## bare Mo(110) surface, MoCl5 adsorbed on a full inhibitor layer of C6H6 (bound by C6H6 → C6H5* + ½ H2; 2.6 per nm²), less one molecule per cell,, at a gas pressure of 10 Pa, in a 1.54 nm² simulation cell
transition-state theory on optB88-vdW//r2SCAN+rVV10 results
remark: not checked against measurements; with estimated vibrations
lg θ<sub>eq</sub> for molecular adsorption at 400 °C, with no reactions considered: 0.0